PBE+U predicts that Ti substituting for Ta in Ta2O5 (Cmmm) (1 in 8) (remark: doubtful) has a total spin moment per cell of 0.023 μ_B and a largest local spin magnetic moment μ_spin of 0.003 μ_B.

DFT-LDA gives the neutral Ge vacancy (V_Ge) (site 2 of 5) in Ge5Si (P63mc) (supercell size: 36 atoms) (remark: doubtful: the moment doesn't fit the electron count, so bands are partly filled on this k-mesh) a total spin moment per cell of 0.595 μ_B and a largest local spin magnetic moment μ_spin of 0.237 μ_B.

GGA-PBE predicts that a C atom occupying a N lattice site (C_N) in willemite-II N4Si3 (1 out of 16) has a total spin moment per cell of 1 μ_B and a largest local spin magnetic moment μ_spin of 0.222 μ_B.

r²SCAN gives an In atom occupying a Si lattice site (In_Si) in Hf3N8Si3 (R3) (1 out of 6) a total spin moment per cell of 1 μ_B and a largest local spin magnetic moment μ_spin of 0.441 μ_B.